{"compound": "the reaction cyclo[CCHCHCHCHCH]* → cyclo[CCCHCHCHCH]* + H* on Ir(211)", "method": "rev-vdW-DF2", "C–H distance in the transition state, breaking bond [Å]": 1.56, "modulus of the imaginary harmonic frequency of the transition structure on a rigid slab [cm⁻¹]": 873, "net atomic Bader charges summed over the adsorbate in the transition state [e]": -0.38, "ZPE(TS) − ZPE(reactant state) [eV]": -0.17}
{"compound": "the reaction cyclo[C(CH)CCCCHCH]* → cyclo[C(C)CCCCHCH]* + H* on Ru(10-15)", "method": "rev-vdW-DF2", "C–H distance in the transition state, breaking bond [Å]": 1.59, "modulus of the imaginary harmonic frequency of the transition structure on a rigid slab [cm⁻¹]": 826, "net atomic Bader charges summed over the adsorbate in the transition state [e]": -1.29, "ZPE(TS) − ZPE(reactant state) [eV]": -0.12}
{"compound": "reaction MoH2Cp2* → MoH2(cyclo[CCHCHCHCH])(Cp)* + H* on Si-terminated hexagonal MoSi2(10-11)", "method": "rev-vdW-DF2", "C–H distance in the transition state, breaking bond [Å]": 1.42, "modulus of the imaginary harmonic frequency of the transition structure on a rigid slab [cm⁻¹]": 952, "net atomic Bader charges summed over the adsorbate in the transition state [e]": -0.60, "ZPE(TS) − ZPE(reactant state) [eV]": -0.19}
{"compound": "elementary step CHCHC(O)CHCHC* + * → CCHCHC(O)CHC* + H* on Mo(110)", "method": "rev-vdW-DF2", "C–H distance in the transition state, breaking bond [Å]": 1.57, "modulus of the imaginary harmonic frequency of the transition structure on a rigid slab [cm⁻¹]": 1095, "net atomic Bader charges summed over the adsorbate in the transition state [e]": -2.66, "ZPE(TS) − ZPE(reactant state) [eV]": -0.14}
{"compound": "CH2NCCH* dissociation to CH2NCC* + H* on the NiSi(111) surface exposing both Ni and Si", "method": "rev-vdW-DF2", "remark": "the surface itself rearranges; the barrier may be too low, as DFT didn't follow the whole path", "C–H distance in the transition state, breaking bond [Å]": 1.85, "modulus of the imaginary harmonic frequency of the transition structure on a rigid slab [cm⁻¹]": 662, "net atomic Bader charges summed over the adsorbate in the transition state [e]": -2.81, "ZPE(TS) − ZPE(reactant state) [eV]": -0.15}
{"compound": "reaction Co(tmeda)* → Co(CH3N(CH2)CH2CH2N(CH3)CH3)* + H* on Si-terminated CoSi2(111)", "system": "tmeda: tetramethylethylenediamine", "method": "rev-vdW-DF2", "C–H distance in the transition state, breaking bond [Å]": 1.70, "modulus of the imaginary harmonic frequency of the transition structure on a rigid slab [cm⁻¹]": 567, "net atomic Bader charges summed over the adsorbate in the transition state [e]": 0.08, "ZPE(TS) − ZPE(reactant state) [eV]": -0.21}
{"compound": "CH3C(CH)CH3* dissociation to CH3C(C)CH3* + H* on the CoAl(110) surface exposing both Al and Co", "method": "rev-vdW-DF2", "C–H distance in the transition state, breaking bond [Å]": 1.54, "modulus of the imaginary harmonic frequency of the transition structure on a rigid slab [cm⁻¹]": 654, "net atomic Bader charges summed over the adsorbate in the transition state [e]": -0.77}
{"compound": "the reaction cyclo[CCHCHCHCH]* → cyclo[CCCHCHCH]* + H* on Si-terminated TaSi2(10-12)", "method": "rev-vdW-DF2", "C–H distance in the transition state, breaking bond [Å]": 1.48, "modulus of the imaginary harmonic frequency of the transition structure on a rigid slab [cm⁻¹]": 972, "net atomic Bader charges summed over the adsorbate in the transition state [e]": -1.59, "ZPE(TS) − ZPE(reactant state) [eV]": -0.17}